Calculated properties

With HSE06 (relaxed in HSE06), we obtain for F on O's site in amorphous In-Ga-Zn oxide (In:Ga:Zn = 2:3:1) (at an O site originally bonded to Ga at 1.86 Å, Ga at 1.87 Å, In at 2.30 Å) (remark: a learned potential made the glass; not checked against measurements; one site in one model) a transition level below conduction band (+1/-1) of -0.54 eV.

With rev-vdW-DF2, we obtain for gaseous Hf(C12H26N2O2)(OiPr)2 (C12H26N2O2 has SMILES CN(CCN(C)CC(C)(C)[O-])CC(C)(C)[O-]) (from the crystal with space group P-1, 2 formula units per primitive cell, hypothetical packing copied from the Ti analogue) a dipole moment of 4.37 D, a mean Hf-O bond length of 1.996 Å and a mean Hf-N bond length of 2.438 Å.

With r2SCAN, we obtain for H_i migration in CW2 (space group P-31m, #162) (rate-limiting transition state for 3D diffusion, H with 4 W and 3 C neighbors) a Bader charge of H of -0.44 e and a Bader volume of H of 3.2 Å³.

Calculations on an O atom (in ClMoO2; bonded to Mo, and to W of the surface) of the adsorbed product of the step MoO2Cl2 → MoO2Cl* + Cl* on bare W(110) surface (at a coverage of 0.88/nm²) with PBEsol ΔSCF on r2SCAN+rVV10 geometries (remark: its lab check passed, but had no case like this; the product may have lower forms) yield a core-level O 1s binding energy (from the Fermi level, calibrated to one measured line) of 530.21 eV.

With r2SCAN+rVV10, we obtain for Ir on free-standing pristine 1L 1H-WSe2 under +2% biaxial strain (tensile) (remark: not checked against measurements; may not be converged; a trap on the path costs more to leave) a barrier to pass through the sheet from where it lands of 0.46 eV.

Calculations on TiCl4 adsorbed on GaN(10-10) whose surface Ga and N atoms each bind a single F and a single H, respectively (coverage 1.01 per nm², reacted: split into TiFCl3 (with F from the surface, on F) and Cl (on Ga), 1 Ti-Cl bond opened) with RPBE-D3//r2SCAN+rVV10 (remark: not checked against measurements; other products may be lower) yield a reactive adsorption energy from the gas (negative if exothermic) of -1.32 eV.

With HSE06-D3//r2SCAN+rVV10, we obtain for O3 adsorbed on Si0.5Ge0.5(100)-(2×1), with one H on each dimer atom (coverage 0.82 per nm², reacted: split into O (on Si) and O2 (on Ge and Si), 1 O-O bond opened) (remark: not checked against measurements; one random arrangement of the alloy; other products may be lower) a reactive adsorption energy from the gas (negative if exothermic) of -7.50 eV.

Calculations on an isolated pair of neutral Sc and Tc atoms (lowest electronic state found, relative to the separate atoms) with scalar-relativistic LDA (remark: not checked against measurements) yield an interaction energy (2 Å apart) of -5.337 eV.

Calculations on aqueous Si–C hydrolysis by H2O in SiC or SiCO modeled as a Si(OH)3-C(SiH3)3 cluster (3 additional explicit water molecules, pure water, direct pathway without an adduct) with LC-ωPBE-D3(BJ)/SMD//B3LYP-D4 (remark: this method missed its lab check) yield a Gibbs energy barrier at 25 °C (largest rise from the reactants or any minimum reached first) of 135.2 kJ/mol and a log10 of the Eyring rate per bond in s⁻¹ (25 °C, in pure water) of -10.9.

With PBE0-D3(BJ)//ωB97X-D3(BJ), we obtain for the ionizing collision of an electron with a free B(O)H molecule producing BO + H⁺ + 2e (remark: not checked against measurements) a thermochemical threshold energy at 0 K of 18.27 eV.

With r2SCAN on HSE06 geometries, we obtain for Hg at the Ga position (HgGa) in GaInO4Zn (space group P2/m, #10) (Ga and Zn ordered in rows, charge 0, spin 1/2, about Cs symmetry, nucleus: O with 1 Ga at 1.85 Å, 2 Zn at 1.95 to 2.18 Å and 1 Hg at 2.21 Å, 2.88 Å from the atom with the most spin, mean of 2 alike) (remark: in a test radical the isotropic part was over 25% off the all-electron value) an isotropic ¹⁷O hyperfine coupling a of -19.2 MHz and an axial ¹⁷O hyperfine coupling b (A∥ = a + 2b) of -17.3 MHz.

With optB88-vdW//PBE0-D3(BJ), we obtain for the gas-phase reaction Nb(CH3)3Cl2 → Nb(CH3)2Cl2 + CH3 (remark: not checked against measurements) a reaction enthalpy at 298 K of 209.9 kJ/mol.

With r2SCAN, we obtain for Zn on C's site in 4H-SiC (space group P63mc) (on the 2b site with 4 Si neighbours at a mean 1.88 Å) (remark: this charge state isn't settled) a Bader charge of the Zn atom (defect charge +2) of -0.47 e, a Bader charge of the Zn atom (defect charge +1) of -0.58 e and a Bader charge of the Zn atom (defect charge 0) of -0.80 e.

Calculations on L12 Al3Sc (space group Pm-3m, #221) (DFT-r2SCAN optimised crystal structure) with PBEsol yield a mean Fermi velocity of 8.82 ×10⁵ m/s.

With ωB97X-D3(BJ), we obtain for an intermediate of the gas-phase silylation Rh(acac)(cod) + SiH4 → Rh(SiH3)(cod) + Hacac (singlet, whose only reacting bonds are the old Rh-O and the new Rh-Si; Hacac: acetylacetone (enol), acac: acetylacetonate, cod: 1,5-cyclooctadiene) a Rh-O distance (bond that the reaction breaks) of 2.05 Å, a Rh-O Mayer bond order (bond that the reaction breaks) of 0.69, a H-Si distance (bond that the reaction breaks) of 2.18 Å, a H-Si Mayer bond order (bond that the reaction breaks) of 0.19, a Rh-Si distance (bond that the reaction forms) of 2.31 Å and a Rh-Si Mayer bond order (bond that the reaction forms) of 0.92.

With HSE06 on r2SCAN geometries, we obtain for a Ga atom (bonded to 5 O; 3.91 Å from the defect) at interstitial H (charge +1; as a hydroxyl; nearest metals Zn at 2.2 Å, Zn at 2.4 Å, Zn at 2.5 Å, Ga at 2.7 Å and Zn at 2.9 Å) in a-Ga-Zn-O (cation ratio Ga:Zn = 2:1) (remark: such values missed their lab check; a learned potential made the glass) a quadrupole coupling C_Q of ⁷¹Ga of 10.3 MHz.

Calculations on Pd at a substitutional site (PdC) in diamond (C) (q = +1, S = 1/2, n_def = 1 × 10²⁰ cm⁻³, no scattering by free electrons or holes) with PBEsol (partly with r2SCAN force constants) + T-matrix and Boltzmann transport (remark: the same calculation in r2SCAN missed its lab check on dopants that give free carriers; leaves out scattering by the defect's spin or reorientation; rough, as its spin state depends on the k-points) yield a lattice thermal conductivity at 300 K (free paths limited by boundaries to 20 nm) of 61.9 W/(m K), a lattice thermal conductivity at 300 K (free paths limited by boundaries to 100 nm) of 157 W/(m K) and a lattice thermal conductivity at 300 K (free paths limited by boundaries to 1000 nm) of 263 W/(m K).

With PBEsol ΔSCF on r2SCAN+rVV10 geometries, we obtain for a surface Mo atom (bonded to 10 Mo, and to O of the adsorbate; 0.1 Å above the adsorbate-free surface's top heavy atom; one of 2 alike) beside intact adsorbed EtOH on bare Mo(110) surface (at a coverage of 0.89/nm²) a core-level Mo 3d5/2 binding energy (from the Fermi level, calibrated to one measured line) of 227.80 eV and a core-level Mo 3d5/2 binding-energy shift (relative to the substrate's own line) of -0.10 eV.

Calculations on the reaction La-O-H* + Hf(NMe2)4 → La-O-Hf(NMe2)3* + HNMe2 (next cycle's ligand exchange; following O-H* + LaCp3 → O-La(C5H5)2* + CpH and then O-La(C5H5)2* + H2O → O-La(C5H5)(OH)* + CpH and then O-La(C5H5)(OH)* + H2O → O-La(OH)2* + CpH; the grafted La is bonded to two O and two OH of the surface) on low-cristobalite SiO2(101) with 4.9 single silanol groups per square nanometre (1.63 nm² simulation cell) with rev-vdW-DF2//r2SCAN+rVV10 (remark: r2SCAN+rVV10 missed its lab check on barriers; a barrierless path may exist; a lower path may exist; other bonds change too) yield an activation barrier (from the adsorbed state) of 0.75 eV.

With transition-state theory on r2SCAN+rVV10, we obtain for one H2O molecule in amorphous SiOCN with 11% H (modelled as Si40O40N18C10H14) (at one cell's bottleneck, in a ring of 8 Si, 1 C, 2 N and 5 O atoms, centred 2.09 Å from the nearest atom of the undisturbed glass, closest contact H to O 1.72 Å) (remark: not checked against measurements; the glass is a bond-switching model; for the intact gas, which may also react with the glass; uncertain by an order of magnitude or more; a real film may be far more permeable) a log10 of the permeability in mol/(m s Pa) (that cell's, dilute gas, 200 °C) of -14.5 and a log10 of the permeability in mol/(m s Pa) (that cell's, dilute gas, 400 °C) of -14.7.

Calculations on interstitial C in a stack of monoclinic HfO2(001) between Ti3AlC(001) electrodes (in the electrode's outer plane at interface 1, 7.5×10¹³ per cm²) with HSE06 (remark: one site in one model; run without spin) yield a Bader charge of the C atom of -2.58 e.

With optB88-vdW//rev-vdW-DF2, we obtain for the reaction Co(CH2CHCH2)(CO)3(g) + 2/3 Si3H8(g) → CoSi2(s) + CH3CHCH2(g) + 3 CO(g) + 13/6 H2(g) (remark: this method missed its lab check, putting depositions too far uphill) an electronic reaction energy of 0.36 eV, a reaction free energy with each gas at 1 bar (200 °C) of -2.49 eV, a reaction free energy with each gas at 1 bar (300 °C) of -3.04 eV and a reaction free energy with each gas at 1 bar (400 °C) of -3.59 eV.

Calculations on a C atom (in C5H7O2; bonded to O and 2 C; one of 2 alike) of reacted acetylacetone (enol) (split into C5H7O2 (on Zr) and H (on O)) on ZrO2(-111) (monoclinic, clean surface) (at a coverage of 0.75/nm²) with HSE06 ΔSCF on r2SCAN+rVV10 geometries (remark: not checked against measurements; other products may be lower) yield a core-level C 1s binding-energy shift (relative to C bonded to O and 2 C in gaseous Hacac, 1.31, 1.38 and 1.49 Å from its heavy neighbours) of -0.67 eV.

With scalar-relativistic r2SCAN, we obtain for the La–Au pair (neutral atoms, isolated) (lowest-energy electronic state found) a highest occupied orbital energy (0.4 Å apart) of -4.76 eV, a highest occupied orbital energy (0.45 Å apart) of -4.67 eV, a highest occupied orbital energy (0.5 Å apart) of -4.28 eV, a highest occupied orbital energy (0.6 Å apart) of -4.50 eV, a highest occupied orbital energy (0.7 Å apart) of -2.49 eV and a highest occupied orbital energy (0.8 Å apart) of -2.94 eV.

With rev-vdW-DF2, we obtain for the reaction Ti(CH3CH(CH3)O)2(NH2)* + H* → Ti(CH3CH(CH3)O)(NH2)* + CH3CH(CH3)OH* on N/Ti-terminated TiN(100) (remark: this method missed its lab check; the saddle is only one stage's, and another may be higher; DFT didn't follow the whole path) an activation barrier from the separately adsorbed reactants of 1.48 eV.

With transition-state theory on rev-vdW-DF2//r2SCAN+rVV10 (no better than guessing on published processes), we obtain for the initial uptake of MoCl5 after the inhibitor ethanol (100 Pa; a layer with a one-molecule gap in each cell wherever it stays) on TiN(100) (bare) versus OH-terminated a-SiO2 at 4.1 per nm² (gas-phase precursor at a pressure of 10 Pa) (remark: this method missed its lab check on sticking probabilities; first steps on ideal surfaces, not a film's selectivity; one patch of a glass that a learned potential made; the limits are for a further step that takes 1 s or no time; the slab has a lower form; this approach missed its lab check on selectivity; uptake on TiN(100) is rough) a lower limit of log10 of the uptake rate on TiN(100) over that on SiO2 (250 °C) of -1.9, a lower limit of log10 of the uptake rate on TiN(100) over that on SiO2 (400 °C) of -4.7, a upper limit of log10 of the uptake rate on TiN(100) over that on SiO2 (250 °C) of 2.0 and a upper limit of log10 of the uptake rate on TiN(100) over that on SiO2 (400 °C) of 2.5.

With r2SCAN, we obtain for Au on Ge's site in diamond-cubic Ge (space group Fd-3m) (charge -1) (remark: rough, as its electronic state depends on the k-points; sensitive to a small gap between the defect's levels) an on-site force constant of Au (softest direction) of 7.6 eV/Å², an on-site force constant of Au (intermediate direction) of 10.8 eV/Å² and an on-site force constant of Au (stiffest direction) of 11.0 eV/Å².

With r2SCAN, we obtain for H at the Σ13 (431)[-111] symmetric tilt grain boundary in fcc Cu (one solute per 0.98 nm² of boundary area) (remark: this method missed its lab check) a segregation energy from an interstitial site in bulk Cu (negative if bound) (most stable site) of -0.20 eV.

With r2SCAN, we obtain for a Zn atom (bonded to 4 O at 1.88 to 2.17 Å) in amorphous In-Ga-Zn oxide (In:Ga:Zn = 2:1:2) (defect-free, quenched sample 1) (remark: such values missed their lab check; a learned potential made the glass) a quadrupole coupling C_Q of ⁶⁷Zn of -27.1 MHz and a field-gradient asymmetry η of 0.65.

Calculations on the reaction W((CH3)3CN)2(N(CH3)2)* → W((CH3)3CN)2* + N(CH3)2* on Si-terminated tetragonal WSi2(112) with RPBE//rev-vdW-DF2 (remark: this method puts whole depositions too far uphill) yield a reaction energy (each species adsorbed separately) of -1.02 eV.

Calculations on amorphous LaAlO3 with one added Cu atom (net charge +1, mean of per-cell minimum-energy sites) with r2SCAN (remark: a learned potential made the glass) yield a Bader charge of Cu of 0.57 e and a net spin moment of 0 μB.

With LAK ΔSCF on r2SCAN geometries, we obtain for an O atom (neighbours In at 2.08 Å (which has 6 O), In at 2.17 Å (6 O), In at 2.17 Å (5 O), In at 2.63 Å (5 O); 2.7 Å from the defect) at interstitial H (charge -1; as H on metal; nearest metals In at 1.8 Å, In at 2.0 Å, Ga at 2.8 Å, In at 3.0 Å and In at 3.6 Å) in amorphous In-Ga oxide (In:Ga = 1:2) (remark: not checked against measurements; a learned potential made the glass; usually not the lowest form at this charge; includes a lasting rearrangement of the glass; without the cell's charged background, about 0.2 eV higher per unit of positive charge) a core-level O 1s binding-energy shift (relative to its element's mean in the defect-free film) of -0.98 eV.